Simulation summary

bare m-HfO₂(001) surface, ordered monolayer of the thiol C6H6S (R-SH → RS* + H*, R = phenyl, H* on a surface anion), 2.53 molecules per nm², 2 per cell | BEEF-vdW on rev-vdW-DF2 geometries (remark: not checked against measurements; includes a rearrangement of the surface) | energy change per molecule on reaction of the gas with the uncoated surface (negative if energy is released): -1.37 eV
bare Au(111), ordered monolayer of the thiol C12H10S (R-SH → RS* + ½ H2, R = biphenyl-4-yl), 3.92 molecules per nm², 2 per cell | BEEF-vdW on rev-vdW-DF2 geometries (remark: not checked against measurements; without the metal adatoms that real thiolates bind; without the herringbone reconstruction) | energy change per molecule on reaction of the gas with the uncoated surface (negative if energy is released): -0.44 eV
bare Ru(0001) surface, ordered monolayer of the carboxylic acid C3H6O2 (R-COOH → RCOO* + ½ H2, R = ethyl), 5.29 molecules per nm², 1 per cell | optB88-vdW on rev-vdW-DF2 geometries (remark: not checked against measurements) | energy change per molecule on reaction of the gas with the uncoated surface (negative if energy is released): -1.64 eV
bare Mo(110) surface, ordered monolayer of the thiol C12H26S (R-SH → RS* + ½ H2, R = dodecyl), 4.77 molecules per nm², 1 per cell | rev-vdW-DF2 (remark: not checked against measurements) | energy change per molecule on reaction of the gas with the uncoated surface (negative if energy is released): -3.41 eV | SAM formation energy per area vs the unfunctionalized surface and gas-phase precursor (favorable when negative): -16.3 eV/nm² | work function Φ of the uncoated substrate: 4.83 eV
Si(111) with a full monolayer of atomic H in atop positions, ordered monolayer of the alkene C10H20 (Si-H* + R-CH=CH2 → Si-CH2CH2R*, R = octyl), 3.13 molecules per nm², 2 per cell | BEEF-vdW on rev-vdW-DF2 geometries (remark: not checked against measurements) | energy change per molecule on reaction of the gas with the uncoated surface (negative if energy is released): -1.65 eV
bare wurtzite ZnO(10-10), ordered monolayer of the thiol C18H38S (R-SH → RS* + H*, R = octadecyl, H* on a surface anion), 2.98 molecules per nm², 1 per cell | optB88-vdW on rev-vdW-DF2 geometries (remark: not checked against measurements) | energy change per molecule on reaction of the gas with the uncoated surface (negative if energy is released): -4.00 eV
bare Cu2O(111), ordered monolayer of the sulfonic acid C8H18O3S (R-SO3H → RSO3* + H*, R = octyl, H* on a surface anion), 4.84 molecules per nm², 3 per cell | r2SCAN+rVV10 on rev-vdW-DF2 geometries (remark: not checked against measurements; a non-stoichiometric surface may be more stable; not every molecule is bonded to the surface; protons moved, so the layer isn't quite the equation's product; includes a rearrangement of the surface) | energy change per molecule on reaction of the gas with the uncoated surface (negative if energy is released): -2.32 eV
hydroxylated α-Al2O3(0001), with 15.3 bridging OH per nm², ordered monolayer of the aminosilane C10H17NSi (O-H* + R-SiMe2(NMe2) → O-SiMe2R* + HNMe2, R = phenyl), 2.56 molecules per nm², 2 per cell | r2SCAN+rVV10 on rev-vdW-DF2 geometries (remark: not checked against measurements) | energy change per molecule on reaction of the gas with the uncoated surface (negative if energy is released): -0.44 eV